First-principles data

r2SCAN meta-GGA gives BaTa2Zn6 [P-6m2] (no spin) a theoretical density of 8.23 g/cm^3, a crystal binding energy relative to isolated atoms of 3.04 eV per atom and a DOS at E_F of 0.541 per eV per atom.
r²SCAN+rVV10 predicts that hexagonal Al2CO5 [No. 194] has a volume of 11.3 Å^3/atom.
r²SCAN+U predicts that monoclinic FeMnO2 [No. 12] has a theoretical density of 5.59 g/cm^3 and a ΔE vs. competing phases of 37 meV per atom.
r²SCAN+U gives monoclinic FeO5ScZn2 [No. 10] a theoretical density of 4.96 g/cm^3 and a ΔE vs. competing phases of 15 meV per atom.
r2SCAN meta-GGA predicts that rhombohedral AcCoO3 [No. 167] has a first-step O2 uptake by mass of 4.0 %.
G0W0 from r²SCAN predicts that monoclinic K3S6Sc2Tl [No. 12] has a lowest direct r2SCAN+G0W0 bandgap of 2.65 eV and a smallest vertical gap minus band gap by single-shot GW on r2SCAN orbitals of 0.17 eV.
r2SCAN meta-GGA gives hexagonal CuMgMo2N2 [No. 194] a theoretical density of 7.54 g/cm^3, a crystal binding energy relative to isolated atoms of 4.88 eV per atom and a DOS at E_F of 0.532 per eV per atom.
r²SCAN+U predicts that triclinic F5FeMn [No. 2] has a highest magnetic moment on any atom of 4.15 Bohr magnetons, a magnetization of 0.00 T and an energy advantage of parallel spin alignment over the best alternative arrangement of -86 meV per magnetic atom.
r²SCAN+rVV10 gives triclinic AlIrNbTe5 [No. 1] a magnetization M of 0.00 Bohr magnetons per atom.
r2SCAN meta-GGA predicts that monoclinic B6LiNa5O12 [No. 5] has a G of 22 GPa and a Young's modulus E of 59 GPa.
r²SCAN+rVV10 predicts that triclinic AuCu4O4P [No. 2] has a theoretical density of 7.53 g/cm^3, a ΔE vs. competing phases of 36 meV per atom, a crystal binding energy relative to isolated atoms of 4.62 eV per atom and a DOS at E_F of 0.10 per eV per atom.
AFQMC on cohesion (with the RPA's size correction) gives trigonal Cs2O7SrTe2 [No. 156] a cohesive energy from auxiliary-field quantum Monte Carlo of 4.00 eV per atom and a proportion of the cohesion energy arising from correlation effects of 51 %.
r2SCAN meta-GGA gives orthorhombic Pt4Si [No. 51] a volume of 15.4 Å^3/atom.
r2SCAN meta-GGA gives hexagonal Cr3KO9Si2 [No. 194] a calculated smallest valence-to-conduction band separation at the same k-point of 2.36 eV.
r²SCAN+rVV10 gives NiCu2GeP4 [Pmn21] a formation enthalpy of -0.09 eV per atom.
r²SCAN+rVV10 predicts that monoclinic CFGaO3 [No. 13] has a formation enthalpy of -1.95 eV per atom.